RhPd2Pt6 [Immm, #71] by PET-OMat-S (machine-learned potential) => transverse wave speed cT in a polycrystalline solid 1.676 km/s, Debye temperature from elastic wave velocities 227.1 K
Ca4GeTeSe4 [I4/m, #87] by PET-OMAD-S (machine-learned potential) => transverse wave speed cT in a polycrystalline solid 2.666 km/s, Debye temperature from elastic wave velocities 298.0 K
AgCuIn2Te3S [Cm, #8] by PET-MAD-S 1.6 (machine-learned potential) => transverse wave speed cT in a polycrystalline solid 1.726 km/s, Debye temperature from elastic wave velocities 186.8 K
HfTe3Se [Ama2, #40] by PET-OMAD-S (machine-learned potential) => transverse wave speed cT in a polycrystalline solid 1.873 km/s, Debye temperature from elastic wave velocities 200.3 K
MgCu2SiSSe3 [Cm, #8] by PBEsol => transverse wave speed cT in a polycrystalline solid 2.371 km/s, Debye temperature from elastic wave velocities 288.7 K
RaMg2S3 [Immm] by PBEsol => transverse wave speed cT in a polycrystalline solid 2.689 km/s, Debye temperature from elastic wave velocities 311.8 K
Hf5NbB4 [P4/m, #83] by PET-OMat-S (machine-learned potential) => transverse wave speed cT in a polycrystalline solid 2.724 km/s, Debye temperature from elastic wave velocities 371.8 K
Cd2Hg2Mg3Zn3Se10 [Pm] by PET-OMAD-S (machine-learned potential) => transverse wave speed cT in a polycrystalline solid 1.759 km/s, Debye temperature from elastic wave velocities 199.1 K
TaMoRuCoRh4 [Amm2, #38] by MACE-MPA-0 (machine-learned potential) => transverse wave speed cT in a polycrystalline solid 3.252 km/s, Debye temperature from elastic wave velocities 446.9 K
La2CoRh3Pt6 [C2/m] by SevenNet-0 (machine-learned potential) (remark: not the ground state) => transverse wave speed cT in a polycrystalline solid 1.951 km/s, Debye temperature from elastic wave velocities 248.0 K
Rb8Na4BiAs3 [Imm2, #44] by MACE-MPA-0 (machine-learned potential) => transverse wave speed cT in a polycrystalline solid 1.418 km/s, Debye temperature from elastic wave velocities 137.0 K
TiV7O16 [P1, #1] by MACE-MPA-0 (machine-learned potential) => transverse wave speed cT in a polycrystalline solid 3.833 km/s, Debye temperature from elastic wave velocities 577.9 K